Within DFT-PBEsol, a thin film exposing the (0001) face of elemental barium (~14 Å thick, outermost Ba replaced by Eu) is found to have a mean nearest-neighbour (NN) spacing of 4.091 angstrom, a vertical distance between the top and bottom atoms of 10.04 angstrom and a dNN between a substituted site and the rest of the film of 4.091 angstrom.

the (100) LaZn5Ga2 surface (space group Immm) (t_film = 10.1 Å) was studied in DFT-r2SCAN, where its mean nearest-neighbour (NN) spacing equals 2.576 angstrom, its slab thickness d between the centres of the outermost atoms equals 8.574 angstrom and its shortest interatomic distance d_min equals 2.427 angstrom.

Within DFT-r2SCAN, the (100) CoTi2Si2 surface (space group P4/mbm) (t_film = 8.8 Å) is found to have a mean nearest-neighbour (NN) spacing of 2.383 angstrom, a slab thickness d between the centres of the outermost atoms of 7.933 angstrom and a shortest interatomic distance d_min of 2.226 angstrom.

the (11-20) CoNiCu4 surface (space group P3m1) (t_film = 6.2 Å) was studied in DFT-PBEsol, where its mean nearest-neighbour (NN) spacing equals 2.404 angstrom, its slab thickness d between the centres of the outermost atoms equals 4.917 angstrom and its shortest interatomic distance d_min equals 2.283 angstrom.

The (11-20) surface of Pb3Se2Te (space group P-3m1) (8.8 Å film) was studied in DFT-HSE06, where its mean nearest-neighbour (NN) spacing equals 2.888 angstrom, its slab thickness d between the centres of the outermost atoms equals 7.061 angstrom and its shortest interatomic distance d_min equals 2.845 angstrom.

The (100) surface of CaMgP (space group I4/mmm) (4.1 Å film) was studied in DFT-r2SCAN, where its mean nearest-neighbour (NN) spacing equals 2.722 angstrom, its slab thickness d between the centres of the outermost atoms equals 3.283 angstrom and its shortest interatomic distance d_min equals 2.673 angstrom.

A two-dimensional (2D) nanosheet of As2S2Se (space group P21/c) (1 layer thick) was studied in HSE06+D3, where its mean nearest-neighbour (NN) spacing equals 2.276 angstrom, its vertical distance between the top and bottom atoms equals 3.474 angstrom, its lattice parameter a equals 9.560 angstrom and its b lattice parameter equals 11.62 angstrom.

Within DFT-PBEsol, a (111) film of Mg3Ga (about 12 Å thick, with Sn for the outermost Ga) is found to have a mean nearest-neighbour (NN) spacing of 3.029 angstrom, a vertical distance between the top and bottom atoms of 10.16 angstrom and a dNN between a substituted site and the rest of the film of 3.050 angstrom.

Within DFT-r2SCAN, the (010) La2AlSi surface (space group Pmc21) (t_film = 12.1 Å) is found to have a mean nearest-neighbour (NN) spacing of 2.856 angstrom, a slab thickness d between the centres of the outermost atoms of 10.60 angstrom and a shortest interatomic distance d_min of 2.560 angstrom.

Within DFT-r2SCAN, the (10-11) surface of Ti4C (space group R-3m) (5.1 Å film) is found to have a mean nearest-neighbour (NN) spacing of 2.307 angstrom, a slab thickness d between the centres of the outermost atoms of 3.781 angstrom and a shortest interatomic distance d_min of 2.054 angstrom.

Within DFT-r2SCAN, the (110) Ta4Ir5Zn surface (space group P4/mmm) (t_film = 8.1 Å) is found to have a mean nearest-neighbour (NN) spacing of 2.602 angstrom, a slab thickness d between the centres of the outermost atoms of 6.773 angstrom and a shortest interatomic distance d_min of 2.532 angstrom.

Within DFT-HSE06, the (110) Ca2MgPAs surface (space group Cmc21) (t_film = 12.2 Å) is found to have a mean nearest-neighbour (NN) spacing of 2.636 angstrom, a slab thickness d between the centres of the outermost atoms of 11.53 angstrom and a shortest interatomic distance d_min of 2.466 angstrom.

Within DFT-r2SCAN, the (001) V2Pd3 surface (space group Cmcm) (t_film = 6.5 Å) is found to have a mean nearest-neighbour (NN) spacing of 2.635 angstrom, a slab thickness d between the centres of the outermost atoms of 4.522 angstrom and a shortest interatomic distance d_min of 2.603 angstrom.

Within DFT-r2SCAN, the (100) surface of CaTaIr (space group P4/nmm) (4.5 Å film) is found to have a mean nearest-neighbour (NN) spacing of 2.574 angstrom, a slab thickness d between the centres of the outermost atoms of 3.073 angstrom and a shortest interatomic distance d_min of 2.406 angstrom.

the (11-20) Ti4GaC2Se surface (space group P-6m2) (t_film = 6.3 Å) was studied in DFT-r2SCAN, where its mean nearest-neighbour (NN) spacing equals 2.182 angstrom, its slab thickness d between the centres of the outermost atoms equals 6.041 angstrom and its shortest interatomic distance d_min equals 2.010 angstrom.

the (10-10) HfNi3Zn2 surface (space group P-3m1) (t_film = 3.6 Å) was studied in DFT-r2SCAN, where its mean nearest-neighbour (NN) spacing equals 2.363 angstrom, its slab thickness d between the centres of the outermost atoms equals 2.559 angstrom and its shortest interatomic distance d_min equals 2.296 angstrom.

A thin film exposing the (010) face of Ta5Sn (thickness ≈ 14 Å, indexed as {110} in the underlying cubic cell, Nb substituted for the outermost Ta) was studied in DFT-PBEsol, where its mean nearest-neighbour (NN) spacing equals 2.811 angstrom, its vertical distance between the top and bottom atoms equals 11.30 angstrom and its dNN between a substituted site and the rest of the film equals 2.743 angstrom.

Within r²SCAN+D3(BJ), a two-dimensional (2D) nanosheet of BaV2F12 (space group P1) (1 layer thick) is found to have a mean nearest-neighbour (NN) spacing of 1.840 angstrom, a vertical distance between the top and bottom atoms of 7.751 angstrom, a lattice parameter a of 4.845 angstrom and a b lattice parameter of 9.387 angstrom.

the (11-20) Co2NiAl4 surface (space group R3m) (t_film = 6.8 Å) was studied in DFT-r2SCAN, where its mean nearest-neighbour (NN) spacing equals 2.415 angstrom, its slab thickness d between the centres of the outermost atoms equals 5.686 angstrom and its shortest interatomic distance d_min equals 2.316 angstrom.

The (001) surface of SrCuO4 (space group P-1) (12.2 Å film) was studied in DFT-r2SCAN, where its mean nearest-neighbour (NN) spacing equals 1.734 angstrom, its slab thickness d between the centres of the outermost atoms equals 10.97 angstrom and its shortest interatomic distance d_min equals 1.298 angstrom.

A sheet of NbSeTe (space group R3m) (3 layers) was studied in r²SCAN+D3(BJ), where its mean nearest-neighbour (NN) spacing equals 2.664 angstrom, its vertical distance between the top and bottom atoms equals 16.76 angstrom and its mean interlayer d-spacing equals 6.644 angstrom.

the (100) IrIn surface (space group C2/m) (t_film = 12.0 Å) was studied in DFT-PBEsol (remark: doubtful: the cells may differ in a second way, such as a distortion that only some of them made, so their differences needn't come from the stated change), where its mean nearest-neighbour (NN) spacing equals 2.654 angstrom, its slab thickness d between the centres of the outermost atoms equals 13.23 angstrom and its shortest interatomic distance d_min equals 2.590 angstrom.

Within DFT-HSE06, the (100) Sr4PbS5 surface (space group I4/mmm) (t_film = 8.4 Å) is found to have a mean nearest-neighbour (NN) spacing of 2.850 angstrom, a slab thickness d between the centres of the outermost atoms of 6.414 angstrom and a shortest interatomic distance d_min of 2.769 angstrom.

the (110) RhAu8 surface (space group I4/mmm) (t_film = 12.1 Å) was studied in DFT-r2SCAN, where its mean nearest-neighbour (NN) spacing equals 2.826 angstrom, its slab thickness d between the centres of the outermost atoms equals 10.11 angstrom and its shortest interatomic distance d_min equals 2.800 angstrom.

the (100) Mg3S2Se surface (space group Immm) (t_film = 5.6 Å) was studied in DFT-HSE06, where its mean nearest-neighbour (NN) spacing equals 2.546 angstrom, its slab thickness d between the centres of the outermost atoms equals 3.938 angstrom and its shortest interatomic distance d_min equals 2.482 angstrom.

Within DFT-HSE06, the (110) YScN2 surface (space group I41/amd) (t_film = 9.9 Å) is found to have a mean nearest-neighbour (NN) spacing of 2.165 angstrom, a slab thickness d between the centres of the outermost atoms of 8.301 angstrom and a shortest interatomic distance d_min of 2.084 angstrom.

the (10-10) Eu2PBr surface (space group R-3m) (t_film = 4.9 Å) was studied in DFT-PBEsol, where its mean nearest-neighbour (NN) spacing equals 2.850 angstrom, its slab thickness d between the centres of the outermost atoms equals 6.345 angstrom and its shortest interatomic distance d_min equals 2.732 angstrom.

Within DFT-r2SCAN, the (100) Ba3IrO7 surface (space group P4/mbm) (t_film = 7.8 Å) is found to have a mean nearest-neighbour (NN) spacing of 2.124 angstrom, a slab thickness d between the centres of the outermost atoms of 6.489 angstrom and a shortest interatomic distance d_min of 1.800 angstrom.

Within DFT-PBEsol, a thin film exposing the (110) face of GdPdBi (~12 Å thick, outermost Gd replaced by Y) is found to have a mean nearest-neighbour (NN) spacing of 2.805 angstrom, a vertical distance between the top and bottom atoms of 9.747 angstrom and a dNN between a substituted site and the rest of the film of 2.798 angstrom.

The (100) surface of YGe (space group Pnma) (15.8 Å film) was studied in DFT-r2SCAN, where its mean nearest-neighbour (NN) spacing equals 2.795 angstrom, its slab thickness d between the centres of the outermost atoms equals 14.34 angstrom and its shortest interatomic distance d_min equals 2.648 angstrom.

A thin film exposing the (100) face of BaCdBiF (≈9-Å-thick layer with the outermost Bi substituted by P, indices in the ordered crystal's lattice basis) was studied in DFT-PBEsol, where its mean nearest-neighbour (NN) spacing equals 2.596 angstrom, its vertical distance between the top and bottom atoms equals 6.654 angstrom and its dNN between a substituted site and the rest of the film equals 2.609 angstrom.

the (010) tellurium(IV) oxide surface (space group Fdd2) (t_film = 10.6 Å) was studied in DFT-HSE06, where its mean nearest-neighbour (NN) spacing equals 1.852 angstrom, its slab thickness d between the centres of the outermost atoms equals 8.137 angstrom and its shortest interatomic distance d_min equals 1.791 angstrom.